DFT results

Formula	Space group	System	lab value	Theory	Remark	Result
Mn3NbFe2	P4/mmm	-	-	r2SCAN meta-GGA	-	density of states within about 0.2 eV of the Fermi energy 1.052 states/eV per atom; spin polarization around the Fermi energy -64.26 %; single-crystal elastic constant C11 100.3 GPa; single-crystal elastic constant C12 114.8 GPa; single-crystal elastic constant C13 99.93 GPa; single-crystal elastic constant C33 175.9 GPa
AgSeO3	P21/m	-	-	HSEsol	-	computed minimum direct energy gap 1.929 eV
Zn2CdTe3	Cmc21	-	-	MACE-MPA-0+D3(BJ) (machine-learned potential)	without LO-TO splitting	ω_max(Γ) 182 1/cm
K4TlInCl6	C2/m	-	-	DFT (PBEsol)	-	atomic volume 30.7 Å^3/atom
WOBr2I2	P1	-	-	MS-B86bl	doubtful: it includes the strain energy of another functional's geometry	formation energy from the elements -0.57 eV per atom
In3Ga2AlP6	Pm	at 1.5 GPa	-	r2SCAN meta-GGA	-	atomic volume 22.4 Å^3/atom
ordered PbS0.25Se0.25Te0.5	C2	-	-	r2SCAN meta-GGA	-	formation energy from the elements -0.56 eV per atom
LaV2O6	C2/m	+3% biaxial strain in the (010) plane, other dimensions held	-	DFT (PBEsol)	-	magnetic moment per atom 0.11 μB/atom
Bi2Se3	P-3m1	-	Bi2Se3 (rhombohedral, R-3m): Young's modulus 58.6 GPa (298 K, 360 nm polycrystalline (001)-oriented film on sapphire, nanoindentation)	r2SCAN+D3(BJ)	-	VRH shear modulus G 16.15 GPa; VRH-averaged elastic modulus E 41.66 GPa; single-crystal elastic constant C11 77.21 GPa; single-crystal elastic constant C12 26.58 GPa; single-crystal elastic constant C13 17.83 GPa
TaSn2S6	R-3	-	-	HSE06 hybrid DFT	-	computed band gap Eg 0.00 eV
MgZnGa2Al2O8	Imm2	-0.5% biaxial strain in the (001) plane	-	evGW0@r2SCAN	-	E_onset (α = 10 μm⁻¹) 7.113 eV; optical reflectivity at a wavelength of 589 nm 6.795 %; refractive index at 589 nm 1.705; imaginary refractive index (589 nm) 0.000; refractive index at 193 nm 1.955; imaginary refractive index (193 nm) 0.011
Sn4Si9C	Cm	-0.8% uniaxial strain along [001]	-	r2SCAN meta-GGA	-	atomic volume 21.6 Å^3/atom
Mg3TeSe2	Immm	-	-	DFT (PBEsol)	-	lowest optical phonon frequency at Γ (imaginary shown as negative) 71.69 1/cm; E_onset (α = 10 μm⁻¹) 3.087 eV; optical reflectivity at a wavelength of 589 nm 27.37 %; refractive index at 589 nm 3.194; imaginary refractive index (589 nm) 0.038; refractive index at 193 nm 2.018
AuInF5	P4/n	-	-	rVV10	-	formation energy from the elements -1.67 eV per atom
oxygen	P41212	-	-	optB86b-vdW	-	magnetic moment per atom 1.00 μB/atom
Sc4AsS4	C2/m	+1.5% uniaxial strain along [100]	-	MACE-MPA-0 (machine-learned potential)	-	atomic volume 20.8 Å^3/atom